DFT results

1. LaNiAu2 [Cmcm], (001) surface, 15.0 Å film: BLYP (remark: doubtful: it includes the strain energy of another functional's geometry) specific surface energy 0.64 J m-2
2. K3Ir2O6 [R-3], V(Ir)^0 defect (site 2 of 3), 44-atom cell, from the pure elements: DFT (r2SCAN) (remark: doubtful: the cells may be in different spin or electronic states, so their differences needn't come from the stated change) E_f 2.22 eV
3. In2Ga2Te3S3 [Cm]: DFT (r2SCAN) reciprocal of the direction-averaged inverse hole effective mass 0.449 m0, optical transition energy (median) 4.617 eV
4. W3Cr2 [P4/mmm], (110) surface, 8.6 Å film: r2SCAN+rVV10 density of states within about 0.2 eV of the Fermi energy 0.875 states/eV per atom
5. Zr4IrGa [I422], (100) surface, 9.9 Å film: optB88-vdW work function φ 3.56 eV
6. Fe4Pt4Ni [I4/mmm], (100) surface, 8.1 Å film: hybrid DFT (HSE06) work function φ 4.48 eV
7. GeC2N4 [Pn-3m]: MACE-MPA-0 (machine-learned potential) enthalpy of formation 0.18 eV/atom
8. Ru3PtZn [C2/c]: hybrid DFT (HSE06) density of states within about 0.4 eV of the Fermi energy 0.642 states/eV per atom
9. Ru2CoNi2Al5 [P4/mmm], Ir(Ru) defect, 1 in 8: DFT (r2SCAN) density of states within about 0.4 eV of the Fermi energy 0.390 states/eV per atom, spin polarization P close to the Fermi level 8.00 %, total magnetic moment per cell 2.07 Bohr magnetons, max. atomic spin moment ms 0.730 Bohr magnetons
10. PbI2 (plumbous iodide) [P3m1], freestanding sheet, 3 layers: HSE12 ionisation energy 6.88 eV
11. UFe8Al4 [I4/mmm], Co(Fe) defect (site 2 of 2), 6.25% Co: BEEF-vdW (remark: doubtful: differences from other cells or methods may come from unequal k-meshes, smearings or other settings) total magnetic moment per cell 21.84 Bohr magnetons
12. SrHOI [Pnma], (010) surface, 4.2 Å film: r2SCAN+D3(BJ) calculated lowest direct bandgap 4.745 eV